At the LAK on r²SCAN geometries level, an O atom (bonded to 2 In and 2 Zn at 1.97 to 2.17 Å) in InGaZnO4 with an amorphous structure (defect-free, quenched sample 4) (remark: such values missed their lab check; a learned potential made the glass) shows a NQCC C_Q for ¹⁷O of 3.10 MHz.
At the DFT-r2SCAN level, arsenic hopping between interstitial positions in cubic Y2O3 (path: the lowest for long-range travel, charge -1) (remark: a rival form or path lies close; it may have changed its form; not checked against measurements) shows an energy barrier to migration with the cell volume changed hydrostatically by +1.5% of 1.157 eV.
According to ωB97M-V//r²SCAN+rVV10 with a CCSD(T) cluster correction, the reaction PH2* → PH* + H* (decomposition of an adsorbed fragment; the group's H moves to a surface Si atom that is two bonds from its site) at two neighbouring atoms of a step's edge (Si-PH2 and bare Si) on otherwise H-covered 4H-SiC(000-1) with bilayer steps (2.62 nm² cell) (remark: not checked against measurements) has an energy of the products relative to the reactants of -0.39 eV.
According to rev-vdW-DF2, the conversion of C6H6* and O* to OH* and cyclic CCHCHCHCHCH* on iridium (211) (remark: this method missed its lab check) has an activation energy relative to the separately adsorbed reactants of 1.74 eV.
According to rev-vdW-DF2, AbA-BcB-AbA-stacked 3-layer MoS2 (sites lettered from the bottom, anions in capitals, doped by two symmetric gates, carriers at 300 K, atoms held fixed) (remark: not checked against measurements) has a fraction of the added charge held by layer 1 from the bottom with the stack doped to 3×10¹³ holes per cm² of 0.22, a fraction of the added charge held by layer 2 from the bottom with the stack doped to 3×10¹³ holes per cm² of 0.55, a fraction of the added charge held by layer 3 from the bottom with the stack doped to 3×10¹³ holes per cm² of 0.22, a fraction of the added charge held by layer 1 from the bottom with the stack doped to 1×10¹³ holes per cm² of 0.20, a fraction of the added charge held by layer 2 from the bottom with the stack doped to 1×10¹³ holes per cm² of 0.59 and a fraction of the added charge held by layer 3 from the bottom with the stack doped to 1×10¹³ holes per cm² of 0.20.
According to rev-vdW-DF2, Ru(tmm)(CO)3 adsorbed on Al-terminated RuAl(100) precovered with 1.9 tmm per nm² (1.61 nm² cell, tmm: trimethylenemethane) has a q_Bader(ads) of -1.69 e, a Δφ on adsorption of 0.34 eV and a largest harmonic frequency of the adsorbed species of 3128 cm^-1.
At the r²SCAN with HSE06 band edges level, a titanium interstitial in polar orthorhombic HfO2 [Pca21] (remark: a lower state may be missing; such peaks were too low in GaN) shows an Eem (radiative h⁺ capture, initial charge +2) of 2.00 eV.
At the rev-vdW-DF2 level, an ordered monolayer of the alkyne C14H26 (Si-H* + R-C≡CH → Si-CH=CHR*, R = dodecyl) on H/Si(111) (1 ML, on-top sites) (3.91 molecules per nm², 2 per cell) (remark: not checked against measurements) shows a per-molecule reaction energy ΔEr (from the uncoated surface and gaseous reactant, ΔEr < 0 favorable) of -2.99 eV and an energy change per unit area on reaction of the gas with the uncoated surface (negative if energy is released) of -11.7 eV/nm².
According to HSE06 (relaxed in HSE06), substitutional N on the O site in amorphous In-Ga-O (In:Ga = 1:2) (at an O site originally bonded to Ga at 1.83 Å, In at 2.06 Å, In at 2.15 Å) (remark: a learned potential made the glass; not checked against measurements, and a related check on crystals missed; one site in one model) has a ΔE for filling V_O with ½N2 (q = 0 → -1, EF = E_CBM, negative if favorable) of -0.29 eV and a ΔE for filling V_O with ½N2 (q = +2 → -1, EF = E_CBM, negative if favorable) of -0.72 eV.
At the CCSD(T)//ωB97X-D3(BJ) level, the gas-phase dissociative ionization e⁻ + GeH3I → GeH3⁺ + I + 2 e⁻ (remark: not checked against measurements) shows a thermodynamic threshold (T = 0 K) of 10.76 eV.
According to PBE0-D3(BJ)//ωB97X-D3(BJ), the removal of OH from gaseous Se(OH)2 to leave Se(OH) (remark: not checked against measurements) has a dissociation energy at 0 K of 2.80 eV.
According to B2GP-PLYP-D3(BJ)//ωB97X-D3(BJ), gaseous FeI (name: iron monoiodide) (remark: not checked against measurements; a ground state's spin is unsure) has an IE_v of 7.72 eV, an adiabatic ionisation potential (AIP) of 7.66 eV and an adiabatic electron affinity of 1.61 eV.
At the ωB97M(2)//PBE0-D3(BJ) level, the gas-phase reaction InHF2 → InF2 + H (remark: not checked against measurements) shows a bond strength as the dissociation enthalpy at T = 298 K of 287.6 kJ/mol.
At the HSE06 on r²SCAN geometries level, an In atom (neighbours O at 2.05, 2.10, 2.12, 2.14 and 2.18 Å; nearest metal Zn at 2.99 Å; 2.8 Å from the defect) at interstitial H (charge 0; as H on metal; nearest metals Zn at 2.0 Å, In at 2.2 Å, Zn at 2.6 Å, In at 2.8 Å and In at 3.1 Å) in amorphous oxide with a metal composition of In:Ga:Zn = 4:1:1 (remark: a learned potential made the glass; the structure isn't a minimum in HSE06; this method's Ga and In couplings were 30 to 70% too small in two measured radicals; the isotropic part lacks core polarization; this form is never the stable one in HSE06) shows an isotropic hyperfine parameter a for In-115 of -56.0 MHz, a weakest principal hyperfine coupling to the indium-115 nucleus of -54.0 MHz, a ¹¹⁵In A-tensor principal value (middle by absolute value) of -56.5 MHz and a largest-magnitude eigenvalue of the In-115 hyperfine matrix of -57.5 MHz.
According to r²SCAN+rVV10, a neutral O atom on N's site in clean InN(10-10) (1.61 nm² cell) (remark: this method missed its lab check) has a total-energy difference E_surface layer − E_6th layer of -0.82 eV, an E_seg (layer 6 → layer 2), negative if favorable of 0.13 eV, a segregation energy from the 6th to the 3rd atomic layer, negative if favorable of -0.27 eV and a segregation energy from the sixth to the fourth atomic layer, negative if favourable of 0.00 eV.
According to HISS + transition-state theory with r²SCAN prefactors, oxygen vacancy in amorphous In–Zn–O (In:Zn = 5:1) (mean over samples) (remark: a learned potential made the glass; not checked against measurements) has a log₁₀(D / cm² s⁻¹) in charge state +2 at 100 °C of -18.8, a log₁₀(D / cm² s⁻¹) in charge state +2 at 200 °C of -14.9, a log₁₀(D / cm² s⁻¹) in charge state +2 at 300 °C of -12.4 and a log₁₀(D / cm² s⁻¹) in charge state +2 at 400 °C of -10.7.
At the r²SCAN+rVV10//rev-vdW-DF2 level, the reaction CH2NH2* → CH2NH* + H* on Al/Ir-terminated IrAl(110) (remark: the same calculation in rev-vdW-DF2 missed its lab check) shows an energy barrier for the surface reaction from the adsorbed initial state of 1.02 eV.
According to ωB97M-V without VV10//ωB97X-D3(BJ), gaseous LaH(vinyl)2 (name: hydridodivinyllanthanum) has a μ_tot of 3.27 D.
According to ωB97M-V/C-PCM//B3LYP-D4, the aqueous oxidation of the Si-Si bond of Si(OSiH3)(SiH3)(OH)-SiH3 (a cluster model of silicon with oxygen) by H2O2 (3 further explicit waters, etchant at 1 mol/L, multistep oxidation) (remark: this method missed its lab check; the change with temperature is unreliable) has a decadic logarithm of the Eyring–Polanyi rate per bond in s⁻¹ at 80 °C with etchant at 1 mol dm⁻³ of -3.4.
At the LAK + Landauer transport level, interstitial H at the (011) twin boundary of C54-TiSi2 (0.88 solute atoms per nm², with a the shortest axis and c the longest) (remark: the same calculation in r2SCAN missed its lab check on pure metals' clean boundaries; may not be converged) shows an impurity-induced excess boundary resistance (resistance × area) of -0.032 fΩ m², an ASR (area-specific resistance) of 0.779 fΩ m², a mean electron reflectivity of 32.4 % and a Landauer conductance per unit area of 0.4160 ×10¹⁵ S/m².
According to rev-vdW-DF2//r²SCAN+rVV10, GeH4 adsorbed on α-cristobalite SiO2(101) with 4.9 × 10¹⁴ single silanols per cm² (coverage 0.61 per nm², intact) (remark: the same calculation in r2SCAN+rVV10 missed its lab check) has an Ead (negative values indicate attraction to the surface) of -0.19 eV.
According to ωB97M-V//ωB97X-D3(BJ), the gas-phase dissociative ionization e⁻ + ZrCl3(NCO) → ZrCl3 + NCO⁺ + 2 e⁻ (remark: not checked against measurements) has a thermodynamic threshold (T = 0 K) of 16.63 eV.
According to r²SCAN-D4//ωB97X-D3(BJ), the gas-phase dissociative electron attachment e⁻ + AlCl(NMe2)2 → Al(NMe2)2 + Cl⁻ (remark: not checked against measurements) has a thermodynamic threshold (T = 0 K) of 1.56 eV.
At the vdW-DF2 level, aniline adsorbed on bare Ru(0001) (coverage 0.99 per nm², intact) shows a shortest bond length between an C atom of the adsorbate and an Ru atom of the surface of 2.35 Å.
According to r²SCAN-D4//ωB97X-D3(BJ), the homogeneous gas reaction in which WCl6 and AlH3 swap ligands to yield WHCl5 and AlH2Cl (remark: not checked against measurements) has a ΔHr(T = 298 K) of -64.1 kJ/mol.
According to transition-state theory on r²SCAN+rVV10, the reaction [C4H9S]* + Mo(C6H6)2 → [C4H9S]Mo(C6H6)* + C6H6 at a full inhibitor layer of butanethiol (bound by BuSH → C4H9S* + ½ H2; 5.9 per nm²) on clean Mo(110) (1.54 nm² cell, gas at 10 Pa) (remark: not checked against measurements; a structure isn't fully relaxed; from a constrained structure, not a true saddle; with estimated vibrations) has a log10(ν / s⁻¹) of the reaction out of the adsorbed state at 250 °C of 11.8 and a decadic logarithm of the rate coefficient in s⁻¹ for reaction out of the adsorbed state at 250 °C of -51.7.
According to HSE06 ΔSCF, an O atom (bonded to 3 Hf at 2.04 to 2.12 Å; 2.7 Å from the defect's centre; 5.1 Å into the amorphous HfO2 from the interface) at an O vacancy (charge +2; 4.2 Å into the amorphous HfO2 from the interface) in a stack of HfO2/Si(001) stack (remark: atoms' shifts narrowly missed their lab check; one small model of the interface; includes a wider rearrangement of the stack; atoms move off their sites; the defect has rebonded away from its first site; not converged with the cell's size) has an O 1s binding energy shift relative to the average inside the defect-free amorphous HfO2 of 0.76 eV.
At the DD-PBE0 on HSE06 geometries level, a nitrogen-on-aluminum antisite in wurtzite AlN [P63mc] (charge -3, spin 1/2, about C1 symmetry) shows a summed spin population Σρ(Al) of 0.07 electrons and a summed spin population Σρ(N) of 0.93 electrons.
At the HSE06+rVV10 on r²SCAN+rVV10 geometries level, one Mo atom on a perfect hexagonal SiO2 bilayer sheet without a substrate (remark: not checked against measurements) shows a cross-layer diffusion barrier starting at the landing site of 1.19 eV.
At the ωB97X-D3(BJ) level, gaseous ZnBr2 (name: zinc dibromide) shows a zero-point energy of 0.050 eV.
At the DFT-r2SCAN level, Ta2N [P-31m] shows a bulk modulus B (uniform strain, no internal relaxation) of 302 GPa.
At the transition-state theory on ωB97M-V//r²SCAN+rVV10 level, the ligand transfer F* + BCl3 → Cl* + BFCl2, which hands Cl to the added Al atom (originally bonded to 5 F; already with 2 Cl in place of as many F) on defective α-AlF3(01-12) surface with one AlF3 added as an ad-unit (1.92 nm² cell) (remark: r2SCAN+rVV10 missed its lab check on barriers; a higher saddle may lie on the way; the barrier may be largely the molecule's release from another site) shows a log10 of the reaction rate per free site (s⁻¹) from the gas at 1 Torr and 250 °C of -3.8, a log10 of the reaction rate per free site (s⁻¹) from the gas at 1 Torr and 350 °C of -3.0, a log10(k/s⁻¹) from the adsorbed state at 150 °C of -5.1, a log10(k/s⁻¹) from the adsorbed state at 250 °C of -1.6 and a log10(k/s⁻¹) from the adsorbed state at 350 °C of 0.8.